At the PBE level, HfTiO4(010) [P21/m] (7.3 Å thick) shows a mean nearest-neighbor separation of 1.881 Å, an extent of the slab's atomic coordinates along the surface normal of 6.368 Å and a shortest nearest-neighbor distance of 1.801 Å. At the PBEsol level, Cd2AsP3 [C2] shows a lattice parameter a of 9.024 Å, a b of 7.592 Å and a unit-cell parameter c of 4.485 Å. According to PBEsol, a neutral Sb vacancy (8-fold site) in Hf2GaSb3 [P-4m2] (pure-element reservoirs, 24-atom supercell) has a formation energy of 2.42 eV. At the HSE06 level, In2AlPSb2 [Imm2] shows a theoretical band gap of 0.88 eV. According to GFN1-xTB (tight binding), SiGeC2 [P-4m2] has a modulus of rigidity (Hill average) of 123.7 GPa, a VRH-averaged elastic modulus E of 303.2 GPa, an alloy formation enthalpy from the F-43m parent compounds SiC and GeC of -76.67 meV/atom, a Hill-averaged Poisson ratio of 0.226, a longitudinal wave speed c_L in a polycrystal of 8.910 km s⁻¹ and a polycrystalline transverse sound velocity of 5.302 km s⁻¹. At the PBEsol level, NbMoAl10 [R-3] shows a density of states within about 0.4 eV of the Fermi energy of 0.226 states/eV per atom. According to PBEsol, Al2O3(11-20) [R-3] (9.6 Å thick) has a mean nearest-neighbor separation of 1.815 Å, an extent of the slab's atomic coordinates along the surface normal of 9.096 Å and a shortest nearest-neighbor distance of 1.710 Å. At the PBE level, ReSTe(001) [F-43m] (10.0 Å thick) shows an E_vac − E_F of 4.49 eV.